DFT results

Crystal & Space group & Method & Result & experiment \\
\hline
lanthanum yttrium nickel sulfide (LaYNiS5) & C2/m, no. 12 & r2SCAN+rVV10 & density 4.51 g/cm³; energy above competing phases 72 meV/atom; cohesive energy 5.27 eV/atom; states at Fermi level 0.02 per eV per atom & - \\
copper zinc oxide (Cu3Zn2O5) & P-4m2, no. 115 & r2SCAN & density 5.96 g/cm³; energy above competing phases 40 meV/atom; cohesive energy 3.96 eV/atom & - \\
Al2CO & Pna2_1, no. 33 & r2SCAN & density 3.06 g/cm³; energy above competing phases 82 meV/atom; cohesive energy 5.84 eV/atom & Al2CO (wurtzite type, P63mc): density 3.09 g/cm³ (X-ray density, x-ray diffraction) \\
MgGa2GeN4 & R3m & r2SCAN & density 5.19 g/cm³; energy above competing phases 155 meV/atom; cohesive energy 4.34 eV/atom & - \\
ZrAu2AsP & P2_1/m, no. 11 & r2SCAN+rVV10 & density 11.02 g/cm³; energy above competing phases 48 meV/atom; cohesive energy 4.63 eV/atom; states at Fermi level 0.22 per eV per atom & - \\
Ag2Mg2SiO5 & Cc & r2SCAN & density 4.85 g/cm³; energy above competing phases 27 meV/atom; cohesive energy 4.98 eV/atom & - \\
LaCu3O6 & P-1 & r2SCAN & density 5.73 g/cm³; energy above competing phases 62 meV/atom; cohesive energy 4.66 eV/atom & - \\
ScCo2Sn intermetallic & I4/mmm, no. 139 & r2SCAN & density 7.81 g/cm³; energy above competing phases 35 meV/atom; cohesive energy 4.51 eV/atom; states at Fermi level 0.23 per eV per atom & - \\
lanthanum cobalt indium oxide (LaCoInO5) & Pmmm, no. 47 & r2SCAN+U & density 5.71 g/cm³; energy above competing phases 284 meV/atom; states at Fermi level 0.13 per eV per atom & - \\
Th3Ni3Bi4 intermetallic & I-43d, no. 220 & r2SCAN & density 12.05 g/cm³; energy above competing phases -123 meV/atom; cohesive energy 4.79 eV/atom & - \\
nickel arsenide (Ni3As2) & Imm2, no. 44 & r2SCAN+rVV10 & density 8.17 g/cm³; cohesive energy 4.37 eV/atom; states at Fermi level 0.483 per eV per atom & Ni3As2 (tetragonal): density 7.86 g/cm³ (273 K) \\
scandium gallium titanium oxide (Sc2GaTiO5) & Cm, no. 8 & r2SCAN+U & density 3.86 g/cm³; states at Fermi level 0.042 per eV per atom & - \\
tantalum telluride (Ta3Te) & P2_1/m, no. 11 & r2SCAN & density 12.20 g/cm³; energy above competing phases 68 meV/atom; cohesive energy 6.67 eV/atom; states at Fermi level 0.58 per eV per atom & - \\
iron indium oxide (FeInO3) & Pna2_1, no. 33 & r2SCAN & density 5.98 g/cm³; energy above competing phases 68 meV/atom; cohesive energy 4.82 eV/atom & - \\
lead titanium oxide (PbTiO4) & C2/c, no. 15 & r2SCAN+rVV10 & density 7.76 g/cm³; energy above competing phases 61 meV/atom; cohesive energy 5.38 eV/atom & - \\
MgTiNb2 intermetallic & Fm-3m, no. 225 & r2SCAN & density 5.85 g/cm³; energy above competing phases 343 meV/atom; cohesive energy 4.47 eV/atom; states at Fermi level 0.82 per eV per atom & - \\
CuAl2SbO6 & C2/m, no. 12 & r2SCAN+rVV10 & density 5.37 g/cm³; energy above competing phases 78 meV/atom; cohesive energy 5.43 eV/atom & - \\
SrVO3F & Pnma, no. 62 & r2SCAN & density 4.22 g/cm³; energy above competing phases -4 meV/atom; cohesive energy 5.82 eV/atom & - \\
manganese hafnium tantalum nitride (MnHf2TaN5) & C2/m, no. 12 & r2SCAN & density 11.15 g/cm³; energy above competing phases 28 meV/atom; cohesive energy 6.75 eV/atom; states at Fermi level 0.12 per eV per atom & - \\
ZnPd2SiO5 & P222_1, no. 17 & r2SCAN & density 5.74 g/cm³; energy above competing phases 49 meV/atom & - \\
neodymium manganese germanide (NdMnGe) & P4/nmm, no. 129 & r2SCAN & density 6.94 g/cm³; energy above competing phases -33 meV/atom; states at Fermi level 0.08 per eV per atom & - \\
titanium vanadium nitride (Ti7V6N12) & R-3, no. 148 & r2SCAN & density 5.68 g/cm³; energy above competing phases 23 meV/atom; cohesive energy 6.36 eV/atom; states at Fermi level 0.28 per eV per atom & - \\
vanadium silicide (V4Si) & R32, no. 155 & r2SCAN & density 5.98 g/cm³; energy above competing phases -1 meV/atom; cohesive energy 5.09 eV/atom; states at Fermi level 1.23 per eV per atom & - \\
platinum indium telluride (PtIn2Te5) & R-3m, no. 166 & r2SCAN+rVV10 & density 7.80 g/cm³; energy above competing phases 34 meV/atom; cohesive energy 3.38 eV/atom; states at Fermi level 0.20 per eV per atom & - \\